{"formula": "bare monoclinic HfO2(-111)", "case": "surface Hf atom (bonded to 6 O, and to O of the adsorbate; 1.1 Å below the adsorbate-free surface's top heavy atom; one of 3 alike) beside the adsorbed product of the step Ti(OiPr)4 → Ti(OiPr)3* + OiPr*, coverage 0.76 per nm²", "xc": "r²SCAN ΔSCF on r²SCAN+rVV10 geometries", "remark": "its lab check passed, but had no case like this; the product may have lower forms; less sure for a transition metal in a compound", "binding energy offset of the hafnium 4f7/2 photoemission peak from the substrate's own peak [eV]": -0.02, "Hf 4f7/2 BE shift from the substrate line (initial-state part only) [eV]": -0.06, "screening component of the substrate-referenced hafnium 4f7/2 binding-energy shift [eV]": 0.04}